Calculated properties

crystal; system; theory; mean distance from H to 3 W neighbours (for the defect's H) [Å]
2H-WS2; pair made of a H interstitial defect and the S vacancy, 2H polytype, at the measured lattice, charge +1, C3v symmetry; RPBE; 2.047